DFT results

| compound | system | theory | remark | Ni 2p3/2 BE (vs. EF, one-point calibration to experiment) [eV] |
|---|---|---|---|---|
| bare NiSi(010), in the setting Pnma, whose b is the shortest axis | surface Ni atom (bonded to H and 5 Si, and to Si of the adsorbate; 0.2 Å above the adsorbate-free surface's top heavy atom) beside intact adsorbed SiH3(NMe2), coverage 0.89 per nm² | r²SCAN ΔSCF on r²SCAN+rVV10 geometries | its lab check passed, but had no case like this; the thin slab distorts; the surface is metastable, as it has a lower form; its calibration, in a metal, may not carry over | 853.28 |